transition-state theory on r2SCAN+rVV10 gives a Fe adatom on Pt(100) (remark: this method missed its lab check on barriers) a per-path rate constant for hopping in the lowest-barrier direction at 25 °C of 5.8e-10 s⁻¹, a per-path rate constant for hopping in the lowest-barrier direction at 100 °C of 1.4e-05 s⁻¹, a per-path rate constant for hopping in the lowest-barrier direction at 250 °C of 1.5 s⁻¹ and a per-path rate constant for hopping in the lowest-barrier direction at 400 °C of 900 s⁻¹. transition-state theory on r2SCAN+rVV10 gives a Zr adatom on Ag(111) (remark: this method missed its lab check on barriers; only a scale, as the barrier is under 3 kT) a per-path rate constant for hopping in the lowest-barrier direction at 25 °C of 8.5e+11 s⁻¹, a per-path rate constant for hopping in the lowest-barrier direction at 100 °C of 9.3e+11 s⁻¹, a per-path rate constant for hopping in the lowest-barrier direction at 250 °C of 1e+12 s⁻¹ and a per-path rate constant for hopping in the lowest-barrier direction at 400 °C of 1.1e+12 s⁻¹. transition-state theory on r2SCAN+rVV10 gives an adsorbed Zn monomer on TiN(111) precovered with one monolayer of O in the positions of the next N atoms (remark: this method missed its lab check on barriers; an idealized termination; the prefactor is assumed, and may be tenfold off; only a scale, as the barrier is under 3 kT) a per-path rate constant for hopping in the lowest-barrier direction at 25 °C of 6e+12 s⁻¹, a per-path rate constant for hopping in the lowest-barrier direction at 100 °C of 7.5e+12 s⁻¹, a per-path rate constant for hopping in the lowest-barrier direction at 250 °C of 1.1e+13 s⁻¹ and a per-path rate constant for hopping in the lowest-barrier direction at 400 °C of 1.4e+13 s⁻¹. transition-state theory on PBEsol with r2SCAN+rVV10's prefactor gives a single Al adatom on Al(111) with Zr in a quarter of its top layer (remark: not checked against measurements; the added element's arrangement is assumed; only a scale, as the barrier is under 3 kT) a per-path rate constant for hopping in the lowest-barrier direction at 400 °C of 3.7e+11 s⁻¹.